Computed values

| formula | space group | case | theory | E_surf [J/m2] |
|---|---|---|---|---|
| Sr3HfGe2O9 | No. 164 | (10-10) surface plane | DFT (r2SCAN) | 0.96 |
| ThCr2Si2-type NdIr2Si2 | - | (001) surface plane, alternative termination | DFT (r2SCAN) | 1.60 |
| LaRu2SbN | No. 63 | (110) surface plane | DFT (r2SCAN) | 1.34 |
| OsPt2 | No. 71 | (010) surface plane | DFT (r2SCAN) | 2.14 |